[DFT (r2SCAN)] CsCuGeS4 [P42/mnm]: magnetic moment = 0.00 Bohr magnetons per atom